amorphous SiO$_{2}$ with a surface OH concentration of 4.1 × 10¹⁴ cm⁻², etch step (*O)3SiF + PF3(g) → (*O)2SiF2 + *OPF2 (PF3 breaking the Si-O back bond), at the Si atom initially bonded to one F (1.58 Å) and three O (1.60, 1.61, 1.63 Å), 1.63 Å bond cleaved, 1.45 nm² surface cell
functional: RPBE//r2SCAN+rVV10
remark: not checked against measurements; one patch of a glass that a learned potential made; one site of one small amorphous model; the reference surface relaxed to a lower form; the surface is metastable, as it has a lower form
adsorption energy E$_{ads}$ before reaction (negative = exothermic): 0.28 eV
energy change on forming the product from the separated reactants: -0.70 eV